Calculated properties

compound, symmetry, system, functional, remark, result
tetragonal tantalum monoarsenide, "I41md, No. 109", "substrate-free layer, 0.59 nm thick, parallel to the (001) plane, 4 atomic layers, unlike faces with the top one Ta-terminated, with 8.4 H atoms/nm² adsorbed in an ordered layer on the top face, 300 K, current along the more conductive in-plane <100> axis", PBEsol + non-self-consistent spin-orbit coupling on rescaled r²SCAN geometries, "not checked against measurements; functionals differ widely on its moments; run without spin, though it may be magnetic", "Sharvin conductance per unit width 4.76 G₀/nm; ballistic conductance normalised to cross-sectional area 0.633 ×10¹⁵ S/m²; (G_bal/A)/(G_bal/A)_bulk 19.2; conductivity ratio σ/σ_bulk assuming equal, constant relaxation times 15.5"
Au, Fm-3m, "free-standing 0.71 nm thick (111) film, 3 atomic layers, with 6.8 H atoms/nm² adsorbed in an ordered layer on the top face, 300 K, current along [10-1]", RPBE on rescaled r²SCAN geometries, not checked against measurements, "Sharvin conductance per unit width 5.93 G₀/nm; ballistic conductance normalised to cross-sectional area 0.632 ×10¹⁵ S/m²; (G_bal/A)/(G_bal/A)_bulk 0.724; conductivity ratio σ/σ_bulk assuming equal, constant relaxation times 0.569; ballistic conductance relative to the clean film along the same crystal direction 0.679"
MoSi2, I4/mmm, "free-standing 2.94 nm thick (110) film, 13 atomic layers, with 5.6 H atoms/nm² adsorbed in an ordered layer on the top face, 300 K, current along [1-10]", RPBE on rescaled r²SCAN geometries, not checked against measurements, ballistic electrical conductance per unit width with a rigid -0.2 eV shift of the Fermi level 8.69 G₀/nm; ballistic electrical conductance per unit width with a rigid -0.1 eV shift of the Fermi level 7.86 G₀/nm; ballistic electrical conductance per unit width with a rigid +0.1 eV shift of the Fermi level 8.98 G₀/nm; ballistic electrical conductance per unit width with a rigid +0.2 eV shift of the Fermi level 8.55 G₀/nm
hexagonal tantalum disilicide, "P6222, No. 180", "substrate-free layer, 2.4 nm thick, parallel to the (0001) plane, 11 atomic layers, 300 K, current along [11-20]", PBEsol + non-self-consistent spin-orbit coupling on rescaled r²SCAN geometries, not checked against measurements, "Sharvin conductance per unit width 12.5 G₀/nm; ballistic conductance normalised to cross-sectional area 0.405 ×10¹⁵ S/m²; (G_bal/A)/(G_bal/A)_bulk 1.09; conductivity ratio σ/σ_bulk assuming equal, constant relaxation times 0.765"
tetragonal tantalum monophosphide, "I41md, No. 109", "substrate-free layer, 0.57 nm thick, parallel to the (001) plane, 4 atomic layers, unlike faces with the top one Ta-terminated, with 9 Cl atoms/nm² adsorbed in an ordered layer on the top face, 300 K, current along the less conductive in-plane <100> axis", r2SCAN meta-GGA, not checked against measurements, "Sharvin conductance per unit width 2.75 G₀/nm; ballistic conductance normalised to cross-sectional area 0.373 ×10¹⁵ S/m²; (G_bal/A)/(G_bal/A)_bulk 7.31; conductivity ratio σ/σ_bulk assuming equal, constant relaxation times 3.88"
Al3Zr, I4/mmm, "free-standing 2 nm thick (101) film, D023 structure, 41 atomic layers, both faces Al-terminated and cut 0.49 Å above the next Al layer, 300 K, current along [010]", r2SCAN meta-GGA, not checked against measurements, ballistic electrical conductance per unit width with a rigid -0.2 eV shift of the Fermi level 9.19 G₀/nm; ballistic electrical conductance per unit width with a rigid -0.1 eV shift of the Fermi level 10.1 G₀/nm; ballistic electrical conductance per unit width with a rigid +0.1 eV shift of the Fermi level 8.74 G₀/nm; ballistic electrical conductance per unit width with a rigid +0.2 eV shift of the Fermi level 8.00 G₀/nm
hexagonal ruthenium metal, "P63/mmc, No. 194", "substrate-free layer, 1.17 nm thick, parallel to the (10-10) plane, 10 atomic layers, both faces Ru-terminated and cut 0.78 Å above the next layer, with 8.7 H atoms/nm² adsorbed in an ordered layer on the top face, 300 K, current along [1-210]", PBEsol on rescaled r²SCAN geometries, not checked against measurements; functionals differ widely on its moments, ballistic electrical conductance per unit width with a rigid -0.2 eV shift of the Fermi level 19.6 G₀/nm; ballistic electrical conductance per unit width with a rigid -0.1 eV shift of the Fermi level 19.9 G₀/nm; ballistic electrical conductance per unit width with a rigid +0.1 eV shift of the Fermi level 19.4 G₀/nm; ballistic electrical conductance per unit width with a rigid +0.2 eV shift of the Fermi level 19.5 G₀/nm
trigonal Cu2Al3, "P-3m1, No. 164", "substrate-free layer, 0.5 nm thick, parallel to the (0001) plane, 5 atomic layers, both faces Al-terminated and cut 0.95 Å above the next Cu layer, 300 K, current along [1-100]", r2SCAN meta-GGA, not checked against measurements, "Sharvin conductance per unit width 7.41 G₀/nm; ballistic conductance normalised to cross-sectional area 1.15 ×10¹⁵ S/m²; (G_bal/A)/(G_bal/A)_bulk 2.06; conductivity ratio σ/σ_bulk assuming equal, constant relaxation times 2.08"
cubic niobium metal, "Im-3m, No. 229", "substrate-free layer, 1.17 nm thick, parallel to the (110) plane, 5 atomic layers, with 6.4 N atoms/nm² adsorbed in an ordered layer on the top face, 300 K, current along [1-1-1]", r2SCAN meta-GGA, "not checked against measurements; magnetic here, unlike the bulk, perhaps spuriously; functionals differ widely on its moments", ballistic electrical conductance per unit width with a rigid -0.2 eV shift of the Fermi level 16.0 G₀/nm; ballistic electrical conductance per unit width with a rigid -0.1 eV shift of the Fermi level 15.1 G₀/nm; ballistic electrical conductance per unit width with a rigid +0.1 eV shift of the Fermi level 14.1 G₀/nm; ballistic electrical conductance per unit width with a rigid +0.2 eV shift of the Fermi level 14.7 G₀/nm
TiSi2, Cmcm, "free-standing 1.78 nm thick (001) film, 10 atomic layers, 300 K, current along [100]", PBEsol on rescaled r²SCAN geometries, not checked against measurements, "Sharvin conductance per unit width 6.60 G₀/nm; ballistic conductance normalised to cross-sectional area 0.289 ×10¹⁵ S/m²; (G_bal/A)/(G_bal/A)_bulk 0.763; conductivity ratio σ/σ_bulk assuming equal, constant relaxation times 0.669"
orthorhombic palladium monosilicide, "Pnma, No. 62", "substrate-free layer, 0.52 nm thick, parallel to the (010) plane, 3 atomic layers, 300 K, current along [001]", PBEsol + non-self-consistent spin-orbit coupling on rescaled r²SCAN geometries, not checked against measurements, ballistic electrical conductance per unit width with a rigid -0.2 eV shift of the Fermi level 2.64 G₀/nm; ballistic electrical conductance per unit width with a rigid -0.1 eV shift of the Fermi level 2.97 G₀/nm; ballistic electrical conductance per unit width with a rigid +0.1 eV shift of the Fermi level 3.73 G₀/nm; ballistic electrical conductance per unit width with a rigid +0.2 eV shift of the Fermi level 3.58 G₀/nm
Ta2N, P-3m1, "free-standing 0.49 nm thick (0001) film, 3 atomic layers, both faces Ta-terminated and cut 1.26 Å above the next N layer, 300 K, current along [11-20]", PBEsol + non-self-consistent spin-orbit coupling on rescaled r²SCAN geometries, not checked against measurements, "Sharvin conductance per unit width 5.43 G₀/nm; ballistic conductance normalised to cross-sectional area 0.864 ×10¹⁵ S/m²; (G_bal/A)/(G_bal/A)_bulk 1.32; conductivity ratio σ/σ_bulk assuming equal, constant relaxation times 1.27"
cubic metallic rhodium, "Fm-3m, No. 225", "substrate-free layer, 1.21 nm thick, parallel to the (110) plane, 9 atomic layers, with 9.8 H atoms/nm² adsorbed in an ordered layer on the top face, 300 K, current along [1-10]", RPBE on rescaled r²SCAN geometries, not checked against measurements; functionals differ widely on its moments, ballistic electrical conductance per unit width with a rigid -0.2 eV shift of the Fermi level 24.9 G₀/nm; ballistic electrical conductance per unit width with a rigid -0.1 eV shift of the Fermi level 23.9 G₀/nm; ballistic electrical conductance per unit width with a rigid +0.1 eV shift of the Fermi level 24.2 G₀/nm; ballistic electrical conductance per unit width with a rigid +0.2 eV shift of the Fermi level 27.2 G₀/nm
ZrN, Fm-3m, "free-standing 3.04 nm thick (111) film, 23 atomic layers, both faces Zr-terminated, 300 K, current along [10-1]", RPBE on rescaled r²SCAN geometries, not checked against measurements; functionals differ widely on its moments; another spin state competes, ballistic electrical conductance per unit width with a rigid -0.2 eV shift of the Fermi level 21.6 G₀/nm; ballistic electrical conductance per unit width with a rigid -0.1 eV shift of the Fermi level 21.8 G₀/nm; ballistic electrical conductance per unit width with a rigid +0.1 eV shift of the Fermi level 24.7 G₀/nm; ballistic electrical conductance per unit width with a rigid +0.2 eV shift of the Fermi level 26.8 G₀/nm
cubic platinum dialuminide, "Fm-3m, No. 225", "substrate-free layer, 0.21 nm thick, parallel to the (110) plane, 1 atomic layer, 300 K, current along [001]", r2SCAN meta-GGA, not checked against measurements, ballistic electrical conductance per unit width with a rigid -0.2 eV shift of the Fermi level 2.13 G₀/nm; ballistic electrical conductance per unit width with a rigid -0.1 eV shift of the Fermi level 2.41 G₀/nm; ballistic electrical conductance per unit width with a rigid +0.1 eV shift of the Fermi level 2.91 G₀/nm; ballistic electrical conductance per unit width with a rigid +0.2 eV shift of the Fermi level 3.09 G₀/nm
cubic hafnium mononitride, "Fm-3m, No. 225", "substrate-free layer, 1.17 nm thick, parallel to the (111) plane, 9 atomic layers, both faces Hf-terminated, 300 K, current along [1-21]", PBEsol on rescaled r²SCAN geometries, not checked against measurements; functionals differ widely on its moments; another spin state competes, ballistic electrical conductance per unit width with a rigid -0.2 eV shift of the Fermi level 11.6 G₀/nm; ballistic electrical conductance per unit width with a rigid -0.1 eV shift of the Fermi level 13.1 G₀/nm; ballistic electrical conductance per unit width with a rigid +0.1 eV shift of the Fermi level 12.7 G₀/nm; ballistic electrical conductance per unit width with a rigid +0.2 eV shift of the Fermi level 11.4 G₀/nm
hexagonal tungsten monocarbide, "P-6m2, No. 187", "substrate-free layer, 3.03 nm thick, parallel to the (10-10) plane, 24 atomic layers, unlike faces with the top one C-terminated, 300 K, current along [0001]", r2SCAN meta-GGA, "not checked against measurements; magnetic here, unlike the bulk, perhaps spuriously; functionals differ widely on its moments; another spin state competes", ballistic electrical conductance per unit width with a rigid -0.2 eV shift of the Fermi level 15.3 G₀/nm; ballistic electrical conductance per unit width with a rigid -0.1 eV shift of the Fermi level 14.6 G₀/nm; ballistic electrical conductance per unit width with a rigid +0.1 eV shift of the Fermi level 13.3 G₀/nm; ballistic electrical conductance per unit width with a rigid +0.2 eV shift of the Fermi level 13.1 G₀/nm
cubic triniobium aluminide, "Pm-3n, No. 223", "substrate-free layer, 0.98 nm thick, parallel to the (100) plane, 7 atomic layers, both faces Al/Nb-terminated, 300 K, current along the less conductive in-plane <100> axis", RPBE on rescaled r²SCAN geometries, not checked against measurements; functionals differ widely on its moments, ballistic electrical conductance per unit width with a rigid -0.2 eV shift of the Fermi level 6.00 G₀/nm; ballistic electrical conductance per unit width with a rigid -0.1 eV shift of the Fermi level 6.03 G₀/nm; ballistic electrical conductance per unit width with a rigid +0.1 eV shift of the Fermi level 4.77 G₀/nm; ballistic electrical conductance per unit width with a rigid +0.2 eV shift of the Fermi level 4.73 G₀/nm
hexagonal vanadium disilicide, "P6222, No. 180", "substrate-free layer, 2.32 nm thick, parallel to the (0001) plane, 11 atomic layers, 300 K, current along [11-20]", RPBE on rescaled r²SCAN geometries, not checked against measurements, ballistic electrical conductance per unit width with a rigid -0.2 eV shift of the Fermi level 9.66 G₀/nm; ballistic electrical conductance per unit width with a rigid -0.1 eV shift of the Fermi level 8.46 G₀/nm; ballistic electrical conductance per unit width with a rigid +0.1 eV shift of the Fermi level 9.42 G₀/nm; ballistic electrical conductance per unit width with a rigid +0.2 eV shift of the Fermi level 8.56 G₀/nm
tetragonal copper dialuminide, "I4/mcm, No. 140", "substrate-free layer, 0.8 nm thick, parallel to the (100) plane, 8 atomic layers, both faces Al-terminated and cut 1.09 Å above the next Al layer, with 3.5 H atoms/nm² adsorbed in an ordered layer on the top face, 300 K, current along [010]", PBEsol on rescaled r²SCAN geometries, not checked against measurements, ballistic electrical conductance per unit width with a rigid -0.2 eV shift of the Fermi level 7.19 G₀/nm; ballistic electrical conductance per unit width with a rigid -0.1 eV shift of the Fermi level 7.38 G₀/nm; ballistic electrical conductance per unit width with a rigid +0.1 eV shift of the Fermi level 7.29 G₀/nm; ballistic electrical conductance per unit width with a rigid +0.2 eV shift of the Fermi level 7.45 G₀/nm
orthorhombic iridium monosilicide, "Pnma, No. 62", "substrate-free layer, 1.94 nm thick, parallel to the (100) plane, 21 atomic layers, both faces Si-terminated and cut 1.00 Å above the next Ir layer, 300 K, current along [010]", RPBE on rescaled r²SCAN geometries, not checked against measurements, ballistic electrical conductance per unit width with a rigid -0.2 eV shift of the Fermi level 15.2 G₀/nm; ballistic electrical conductance per unit width with a rigid -0.1 eV shift of the Fermi level 16.5 G₀/nm; ballistic electrical conductance per unit width with a rigid +0.1 eV shift of the Fermi level 15.1 G₀/nm; ballistic electrical conductance per unit width with a rigid +0.2 eV shift of the Fermi level 13.9 G₀/nm
hexagonal Al3Ir, "P63/mmc, No. 194", "substrate-free layer, 0.46 nm thick, parallel to the (10-10) plane, 4 atomic layers, both faces Al-terminated, 300 K, current along [0001]", RPBE on rescaled r²SCAN geometries, not checked against measurements; partly reconstructed from the ideal cut, ballistic electrical conductance per unit width with a rigid -0.2 eV shift of the Fermi level 2.62 G₀/nm; ballistic electrical conductance per unit width with a rigid -0.1 eV shift of the Fermi level 3.12 G₀/nm; ballistic electrical conductance per unit width with a rigid +0.1 eV shift of the Fermi level 4.37 G₀/nm; ballistic electrical conductance per unit width with a rigid +0.2 eV shift of the Fermi level 4.19 G₀/nm
OsSi, Pm-3m, "free-standing 0.42 nm thick (110) film, 2 atomic layers, 300 K, current along [1-10]", r2SCAN meta-GGA, not checked against measurements, "Sharvin conductance per unit width 6.56 G₀/nm; ballistic conductance normalised to cross-sectional area 1.22 ×10¹⁵ S/m²; (G_bal/A)/(G_bal/A)_bulk 2.68; conductivity ratio σ/σ_bulk assuming equal, constant relaxation times 1.27"
hexagonal osmium, "P63/mmc, No. 194", "substrate-free layer, 1.08 nm thick, parallel to the (0001) plane, 5 atomic layers, with 7.7 Cl atoms/nm² adsorbed in an ordered layer on the top face, 300 K, current along [1-100]", PBEsol on rescaled r²SCAN geometries, not checked against measurements; the adsorbed atoms are so close that they probably repel and overlap, "Sharvin conductance per unit width 17.0 G₀/nm; ballistic conductance normalised to cross-sectional area 1.22 ×10¹⁵ S/m²; (G_bal/A)/(G_bal/A)_bulk 1.08; conductivity ratio σ/σ_bulk assuming equal, constant relaxation times 0.749; ballistic conductance relative to the clean film along the same crystal direction 0.774"